Calculated properties

Within CHGNet 0.3.0 (machine-learned potential), Bi2 Fe1 O6 Ru1 (space group P4/mmm) is found to have a lowest optical phonon at the zone centre (negative if imaginary) of -259.9 cm⁻¹.
When unstrained Ca1 H2 O2 (P-3m1) is measured, the refractive index is 1.574 (at 589 nm). When unstrained Ca1 H2 O2 (portlandite, P-3m1) is measured, the size of the birefringence is 0.029 (optically negative). Within PBE+D3(BJ), Ca1 H2 O2 (space group P-3m1) ((0001) plane strained biaxially by -1.5%) is found to have a lowest optical phonon at the zone centre (negative if imaginary) of 256.6 cm⁻¹, a mean electronic relative permittivity of 2.753, a long-wavelength refractive index (mean over directions) of 1.659 and a birefringence (extraordinary less ordinary index) of -0.058.
Al1 Cu2 O4 Sc1 (space group P-3m1) (at the lattice parameters of Cu2GaAlO4) was studied in GGA-PBEsol, where its lowest optical phonon at the zone centre (negative if imaginary) equals 44.82 cm⁻¹ and its mean electronic relative permittivity equals 6.276.
manganese diboride (space group P6/mmm) was studied in GGA-PBEsol (remark: not the ground state), where its lowest optical phonon at the zone centre (negative if imaginary) equals 391.1 cm⁻¹.